Computed values

r2SCAN+rVV10 predicts that SrHfO3 perovskite with 2 Y on Hf sites and 1 oxygen vacancy per 8 f.u. (lowest-energy configuration found, zero stress, space group Pm) (remark: not checked against measurements) has an average Sr bond length of 2.665 Å, a shortest Sr bond length of 2.417 Å, an effective co-ordination number of strontium of 7.4, a maximum Sr displacement from the ideal position of 0.30 Å, an average Hf bond length of 2.086 Å and a shortest Hf bond length of 2.062 Å.

HSE06 ΔSCF on r2SCAN geometries gives F substituting for O complexed with an O vacancy in alpha-quartz SiO2 (charge +1, atom: O with 2 Si at 1.60 to 1.65 Å, 2.4 Å from the defect) (remark: such values missed their lab check) an O 1s core-level shift (CLS) referenced to the ideal bulk crystal of 1.26 eV.